{"compound": "monoclinic Mg₂AuGa₂", "space_group": "C2/m", "method": "r²SCAN", "avg. Bader vol. (Mg) [Å³]": 6.7, "avg. Bader vol. (Au) [Å³]": 33.9, "avg. Bader vol. (Ga) [Å³]": 22.8}
{"compound": "cubic Zr₄Ru₇Ge₆", "space_group": "Im3̄m", "method": "r²SCAN", "plasma frequency [eV]": 0.75, "Fermi velocity vF (rms) [×10⁵ m/s]": 1.25, "resistivity–mean free path product (ρλ) [×10⁻¹⁶ Ω m²]": 119}
{"compound": "tetragonal CaPd₂Al₂", "space_group": "I4/mmm", "method": "r²SCAN", "main component Vzz of the EFG tensor at Ca [×10²¹ V/m²]": 0.64, "asymmetry parameter of the electric field gradient at Ca": 0.00, "abs(CQ) for Ca [MHz]": 0.631, "highest nuclear quadrupole resonance frequency of calcium [MHz]": 0.135}
{"compound": "vanadomalayaite (CaVSiO₅)", "method": "r2SCAN+U", "abs(CQ) for V [MHz]": 3.62, "highest nuclear quadrupole resonance frequency of vanadium [MHz]": 0.698, "main component Vzz of the EFG tensor at Si [×10²¹ V/m²]": -0.65, "asymmetry parameter of the electric field gradient at Si": 0.79}
{"compound": "tetragonal Sr₂Ag₂SeSF₂", "space_group": "P4mm", "method": "HSE06", "computed Eg [eV]": 2.15}
{"compound": "orthorhombic KLiNp₂Se₄", "space_group": "Cmcm", "method": "r2SCAN+rVV10", "avg. Bader vol. (K) [Å³]": 21.9, "avg. Bader vol. (Li) [Å³]": 3.5, "avg. Bader vol. (Np) [Å³]": 22.3, "avg. Bader vol. (Se) [Å³]": 37.8}
{"compound": "CaLaAgTe2Se", "space_group": "Cmcm", "method": "r2SCAN+rVV10", "main component Vzz of the EFG tensor at Ag [×10²¹ V/m²]": 2.11, "asymmetry parameter of the electric field gradient at Ag": 0.70, "main component Vzz of the EFG tensor at Ca [×10²¹ V/m²]": -1.34, "asymmetry parameter of the electric field gradient at Ca": 0.50, "abs(CQ) for Ca [MHz]": 1.33, "highest nuclear quadrupole resonance frequency of calcium [MHz]": 0.277}
{"compound": "monoclinic Ba₂Bi₂O₂S₃", "space_group": "C2/m", "method": "r2SCAN+rVV10", "mean Bader charge on barium atoms [e]": 1.54, "mean Bader charge on bismuth atoms [e]": 1.49, "mean Bader charge on oxygen atoms [e]": -1.30, "mean Bader charge on sulfur atoms [e]": -1.15}